{"formula": "P-substituted Si3Ge (P-4m2 host, 6.25% P occupancy of the Ge sites, 7.5×10²⁰ dopants per cm³)", "case": "ordered alloy, neutral dopants in a periodic supercell, undoped r2SCAN lattice parameters, without SOC", "xc": "TASK on r2SCAN geometries", "remark": "not checked against measurements; the sampled k-points may miss some valleys", "ε_F − ε_c for the undoped host with a jellium background at matched electron concentration [eV]": 0.466}
{"formula": "(111)-oriented polar orthorhombic Hf0.5Zr0.5O2 (space group Pca2_1) between short-circuited (0001)-oriented ruthenium electrodes", "case": "6 cation planes thick, ordered alloy, hcp Ru strained to fit the film, abrupt single-domain model, polarization counted from cubic fluorite, with Si in place of all the outermost cations at its top interface, polarized away from the top interface, at the interface that the polarization points away from", "xc": "r2SCAN+rVV10", "remark": "not checked against measurements; the film became distorted at an interface; the film reconstructed here", "distance between the film's outermost cation plane and the first electrode plane [Å]": 2.75, "buckling Δz of the first electrode plane [Å]": 0.13, "Q_Bader/A of the electrode's nearer half [e/nm²]": 2.44, "average net Bader charge of the outermost O in the film [e]": -1.47, "signed distance from the film's outermost cation plane to its outermost oxygen atom (outward positive) [Å]": 0.81}
{"formula": "non-crystalline Ta3N5", "case": "reaction Ta-N + HF → Ta-F + H-N of one molecule with one Ta-N bond, for a single typical 2.16 Å bond, target Ta 7-fold coordinated by N, leaving N 4-fold by Ta at 101°, 102° and 138° to the bond", "xc": "PBE0-D3(BJ) on r2SCAN+rVV10 geometries", "remark": "the same calculation in r2SCAN+rVV10 missed its lab check on reaction energies; a learned potential made the glass; other bonds change too; the search is unsure in glasses with a metal; the molecule falls apart with no barrier; the search may have missed a lower form", "energy change on reaction, starting from the free gas and the gas-free glass (negative when favoured) [eV]": 0.49}
{"formula": "adsorbed CF2 on 4H-SiC(0001):OH with every surface Si site bearing one OH", "case": "coverage 1.02 per nm², reacted: CHF2 (with H from the surface, on O)", "xc": "ωB97M-V//r2SCAN+rVV10", "remark": "not checked against measurements; an idealized termination; other products may be lower", "adsorption energy of the reacted state relative to the gas-phase molecule (negative if exothermic) [eV]": -2.41}
{"formula": "dissociation of SiH3(CF3)⁻ into SiH2(CF3)⁻ and H in the gas phase", "xc": "ωB97M-V//ωB97X-D3(BJ)", "remark": "not checked against measurements; the ion is at best metastable", "reaction energy for dissociation at 0 K [eV]": 1.19}
{"formula": "Mg-doped polar orthorhombic HfO2 (Pca2₁) with Mg on 3.12% of cation sites and charge-compensating vacancies on 1.56% of O sites", "case": "polar-phase (001) in-plane lattice, ε_∥ = 0%, this phase in its lowest-energy epitaxial orientation, single quasirandom Hf31MgO63 supercell", "xc": "HSE06 on r2SCAN+rVV10 geometries", "remark": "not checked against measurements", "ΔE relative to the polar Pca2_1 film [meV per formula unit]": 0.0}
{"formula": "polar orthorhombic (Pca21) Hf0.5Zr0.5O2 with Ba on 3.12% of the cation sites and compensating vacancies on 1.56% of the O sites", "case": "(001) film at +1% biaxial strain, one quasi-random Zr16Hf15BaO63 cell, single domain, axis 1 the long one and 3 along the polarization as counted from fluorite", "xc": "DFT (LDA)", "remark": "not checked against measurements", "piezoelectric stress coefficient e33 [C/m2]": -1.88, "piezoelectric stress coefficient e31 [C/m2]": -1.62, "piezoelectric stress coefficient e32 [C/m2]": -1.75, "piezoelectric stress coefficient e15 [C/m2]": -0.29, "piezoelectric stress coefficient e24 [C/m2]": 0.59}
{"formula": "gas-phase dissociation PhCOOH⁺ → C7H5O2 (SMILES [O]C(=O)c1ccccc1) + H⁺", "case": "parent molecule: benzoic acid", "xc": "ωB97M-V//ωB97X-D3(BJ)", "remark": "not checked against measurements", "reaction energy for dissociation at 0 K [eV]": 8.85}
{"formula": "gas-phase oxidative addition Pt(acac)2 + SiH4 → PtH(SiH3)(acac)2", "case": "acac: acetylacetonate", "xc": "r2SCAN-D4//ωB97X-D3(BJ)", "remark": "the same calculation in ωB97M-V missed its lab check on transition metals' reaction enthalpies", "reaction enthalpy ΔH_r (298 K) [kJ/mol]": -53.8}
{"formula": "the gas-phase dissociative ionization e⁻ + Al(SiCl3)Cl2 → AlCl2 + SiCl3⁺ + 2 e⁻", "xc": "r2SCAN-D4//ωB97X-D3(BJ)", "remark": "not checked against measurements", "thermochemical onset at 0 K [eV]": 10.71}
{"formula": "methyl-functionalized amorphous SiO2 (model of SiOCH) with 2.8 Si-CH3/nm² and 1.4 OH/nm²", "case": "reaction O-H* + CoCp2 → O-Co(C5H5)* + CpH (CoCp2 = bis(cyclopentadienyl)cobalt) at a full inhibitor layer of acetic acid (bound by AcOH + OH* → C2H3O2* + H2O; 0.7 per nm²), supercell area 1.45 nm², p_gas = 10 Pa", "xc": "transition-state theory on optB88-vdW//r2SCAN+rVV10", "remark": "not checked against measurements; one patch of a glass that a learned potential made; the slab may have a lower form; with estimated vibrations", "−k_B d ln k_des/d(1/T) of the gaseous product at 250 °C [eV]": 1.11, "decadic logarithm of the rate constant for release of the gaseous product from the surface in s⁻¹ at 250 °C": 8.5}
{"formula": "CH2OH* → CH2* + OH* on Rh(211)", "xc": "optB88-vdW//rev-vdW-DF2", "remark": "the same calculation in rev-vdW-DF2 missed its lab check", "intrinsic activation energy of the surface step, from the adsorbed reactant [eV]": 0.79}
{"formula": "amorphous InGaZnO4", "case": "Zn atom (neighbours O at 2.07, 2.08, 2.10 and 2.15 Å; H at 1.65 Å; nearest metal Zn at 2.74 Å; 1.65 Å from the defect) at an O vacancy holding one H (charge 0; as H on metal; the missing O was bonded to 1 In and 3 Zn; nearest metals In at 1.6 Å, Zn at 2.2 Å, Zn at 2.3 Å, Zn at 3.0 Å and In at 3.2 Å)", "xc": "LAK on r2SCAN geometries", "remark": "not checked against measurements; a learned potential made the glass; it may ionize in a larger cell; the isotropic part lacks core polarization; this form is never the stable one in HSE06", "contact hyperfine coupling to the Zn-67 nucleus [MHz]": 217, "smallest-magnitude ⁶⁷Zn A-tensor principal component [MHz]": 210, "principal value of A(⁶⁷Zn) with the second-largest magnitude [MHz]": 213, "largest-magnitude principal value of the ⁶⁷Zn hyperfine tensor [MHz]": 229}
{"formula": "amorphous HfO2 with 6.7 OH per nm²", "case": "reaction CF3COOH → O2CCF3* + H*, 1.19 nm² cell", "xc": "r2SCAN+rVV10", "remark": "not checked against measurements; one patch of a glass that a learned potential made; other bonds change too", "ΔE_r for forming the adsorbed products from the non-interacting reactants [eV]": -1.82}
{"formula": "orthorhombic (Pca2_1) HfO2(001) ferroelectric capacitor with Ta-terminated TaC(111) electrodes at zero bias", "case": "8 cation planes across the film, misfit taken up by straining the rock-salt TaC, abrupt single-domain approximation, P measured from cubic fluorite, planes indexed from the interface at the tail of P", "xc": "r2SCAN+rVV10", "remark": "not checked against measurements", "average Bader charge of the cations in cation plane 7 [e]": 2.65, "average Bader charge of the cations in cation plane 8 [e]": 2.17}
{"formula": "amorphous Ga2O3 (a-Ga2O3)", "case": "O atom (bonded to 3 Ga at 1.83 to 2.01 Å), pristine, quenched model 4", "xc": "r2SCAN with semicore states", "remark": "such values missed their lab check; a learned potential made the glass", "electric quadrupole coupling constant C_Q of the O-17 nucleus [MHz]": 6.23}
{"formula": "added oxygen atom in amorphous WSi2", "case": "in one cell, at the most stable site, with nearby atoms Si 1.68, Si 1.71, W 2.28 Å away", "xc": "DFT (r2SCAN)", "remark": "a learned potential made the glass", "q_Bader(O) [e]": -1.62, "estimated oxygen partial volume v_O [Å³]": 12.9, "maximum host-atom displacement d_max (found for silicon) [Å]": 1.41}
{"formula": "gaseous NO3", "case": "name: the neutral radical of the nitrato ligand", "xc": "ωB97M-V//ωB97X-D3(BJ)", "energy of the optimised anion relative to the vertically formed anion [eV]": -0.38}
{"formula": "reaction SiF2Br2(g) + e⁻ → SiF2Br⁻(g) + Br(g)", "xc": "PBE0-D3(BJ)//ωB97X-D3(BJ)", "remark": "not checked against measurements", "thermochemical onset at 0 K [eV]": 1.36}
{"formula": "amorphous In-Ga-Zn oxide (In:Ga:Zn = 3:1:2)", "case": "In atom (bonded to 6 O; 3.35 Å from the defect) at interstitial H (charge +1; as a hydroxyl; nearest metals Zn at 2.2 Å, Ga at 2.5 Å, In at 2.6 Å, In at 2.9 Å and In at 2.9 Å)", "xc": "HSE06 on r2SCAN geometries", "remark": "such values missed their lab check, which had only other elements; a learned potential made the glass", "nuclear quadrupole interaction constant C_Q(¹¹⁵In) [MHz]": -73}
{"formula": "non-crystalline AlOF", "case": "reaction Al* + 3 F* + H(Me2amd)(g) → Al vacancy + AlF2(Me2amd)(g) + HF(g) (Me2amd = N,N'-dimethylacetamidinate) at a top Al atom (originally bonded to 4 F and 2 O), on a reconstructed surface, cell area 1.39 nm²", "xc": "RPBE//r2SCAN+rVV10", "remark": "r2SCAN+rVV10 missed its lab check on which materials etch; one site of one small amorphous model", "overall reaction energy per atom removed [eV]": 2.79}
{"formula": "cubic platinum dialuminide (PtAl2)", "sg": "#225", "case": "(111) face, outer planes as cut: Al/Al/Pt/Al at depths of 0.0/1.7/2.6/3.4 Å", "xc": "rev-vdW-DF2", "remark": "not checked against measurements", "E_vac − E_F [eV]": 4.50}
{"formula": "freestanding (-111)-oriented monoclinic ZrO2 (P21/c) thin film with a thickness of 3 cation layers", "case": "exchange of one O for 2 F on both faces, 4 per face per 44 Å² cell", "xc": "r2SCAN+rVV10", "remark": "not checked against measurements", "specific surface energy (mean of both faces, relative to the crystal and free HF and H2O at 0 K) [J m⁻²]": -1.17, "energy measured from bulk monoclinic (P21/c) and reservoirs of free HF and H2O at 0 K [meV per cation]": -541.1, "formation energy of the F-substituted slab from the clean slab and HF with loss of H2O, per O replaced by 2 F (negative if favourable) [eV]": -1.753, "magnitude of the vacuum potential step across the slab [eV]": 0.00, "shift in bulk-based ionization potential from the bare-slab value (averaged over both surfaces) [eV]": 2.53}
{"formula": "Mn-doped (10-12)[1-210] symmetric tilt GB in hcp Ru", "case": "one Ru atom replaced by solute per 0.69 nm² of GB, 1.3 Å from the boundary plane", "xc": "DFT (r2SCAN)", "remark": "this method missed its lab check", "segregation energy ΔE_seg from a bulk Ru substitutional site (negative if bound) [eV]": -0.19}
{"formula": "bare RuAl(110) surface", "case": "C atom (bonded to 3 H and N, and to Ru of the surface; one of 2 alike) of intact adsorbed Sn(NMe2)4, surface coverage 1.00 nm⁻²", "xc": "PBEsol ΔSCF on r2SCAN+rVV10 geometries", "remark": "not checked against measurements; partly dissociated, with a bond stretched by over 18%; at best metastable, as a reacted form is lower", "ΔBE(C 1s) relative to C bound to 3 H and N in TDMASn vapor after adding the pre-adsorption work function φ [eV]": -0.91}
{"formula": "one Bi atom on free-standing monolayer 1H-MoS2 with two neighbouring S vacancies in the upper face", "case": "where it lands from above", "xc": "r2SCAN+rVV10", "remark": "this method missed its lab check", "out-of-plane position relative to the sheet centre plane [Å]": 2.18}
{"formula": "amorphous phase of In-Ga-Zn-O with 2:1:1 cation stoichiometry", "case": "In atom (neighbours O at 2.10, 2.11, 2.16, 2.24, 2.24 and 2.42 Å; nearest metal Zn at 3.26 Å), pristine, quenched model 6", "xc": "r2SCAN ΔSCF", "remark": "not checked against measurements; a learned potential made the glass", "indium 3d core-level binding energy minus its mean value in the film without defects [eV]": -0.36}
{"formula": "SiO2/Si(111) interface", "case": "Si atom (bonded to 1 H at 1.52 Å, 1 O at 1.69 Å and 3 Si at 2.36 to 2.49 Å; bonded to the added H; 0.4 Å into the Si from the interface) at interstitial H (charge -1; 0.6 Å into the amorphous SiO2 from the interface) in a stack", "xc": "hybrid DFT (HSE06)", "remark": "one small model of the interface; a lower structure may be missing", "ground-state intrinsic atomic orbital charge q_IAO of Si [e]": 0.57}
{"formula": "intermediate of the gas-phase protolysis PtCl2(CO)2 + CH3CH(CH3)OH → Pt(CH3CH(CH3)O)Cl(CO)2 + HCl", "case": "singlet state, with the old H-O and the new Pt-O as its only reacting bonds", "xc": "ωB97X-D3(BJ)", "separation of the hydrogen and chlorine atoms between which the reaction forms a bond [Å]": 1.99, "H-Cl Mayer bond order (bond formed by the reaction)": 0.21}
{"formula": "tetragonal Ca-Ga compound CaGa4", "sg": "#139", "case": "crystal structure from r2SCAN", "xc": "r2SCAN + spin-orbit coupling", "ρλ along the a axis at constant λ [×10⁻¹⁶ Ω m²]": 16.7, "c-axis ρ₀λ figure of merit in the constant-mean-free-path approximation [×10⁻¹⁶ Ω m²]": 52.1, "ρ·λ (constant-MFP model, with ρ taken as 3/Tr σ) [×10⁻¹⁶ Ω m²]": 21.5}
{"formula": "amorphous SiN:H network in which H makes up 20% of the atoms (Si44N62H26 cell)", "case": "one NH3 molecule, static geometry at the minimum-energy site of one simulation cell, centre 2.24 Å from the closest atom of the guest-free glass, closest contact N···Si = 1.83 Å", "xc": "r2SCAN+rVV10", "remark": "the glass is a bond-switching model; bonds of the glass change; for the intact gas, which may also react with the glass", "harmonic wavenumber ν̃ of the highest-frequency guest mode in a rigid glass matrix [cm⁻¹]": 3390, "2nd highest harmonic frequency of the guest (host atoms fixed) [cm⁻¹]": 3380, "3rd highest harmonic frequency from the guest-only partial Hessian [cm⁻¹]": 3320, "4th highest harmonic vibrational wavenumber of the guest in the rigid glass [cm⁻¹]": 1590, "5th highest harmonic vibrational wavenumber of the guest in the rigid glass [cm⁻¹]": 1580, "6th highest harmonic vibrational wavenumber of the guest in the rigid glass [cm⁻¹]": 1390}
{"formula": "Cu2O(100) with 5.6×10¹⁴ cm⁻² bridging OH (copper native oxide model)", "case": "MoF6 adsorbed, A = 1.43 nm² per cell", "xc": "optB88-vdW//r2SCAN+rVV10", "remark": "not checked against measurements; a structure isn't fully relaxed; an electron probably moves on adsorption; the adsorbed molecule is an ion", "adsorption energy for molecular (undissociated) adsorption, negative if favourable [eV]": -1.37}